Simulation summary

orthorhombic B₂CoMn₂ (#65); optB88-vdW; density of states within about 0.2 eV of the Fermi energy: 0.703 states/eV per atom; degree of spin polarisation around EF: -30.95 %; largest atomic spin magnetic moment: 2.160 μ_B
AlGeSb (R-3m), on the lattice of GaGeSb; DFT (LDA); density of states within about 0.2 eV of the Fermi energy: 0.112 states/eV per atom
trigonal Fe₂GeZn₂ (#164); DFT (LDA); density of states within about 0.2 eV of the Fermi energy: 0.741 states/eV per atom; degree of spin polarisation around EF: -16.94 %; largest atomic spin magnetic moment: 1.800 μ_B
monoclinic Al₅Ti (#12); HSE12s; density of states within about 0.2 eV of the Fermi energy: 0.479 states/eV per atom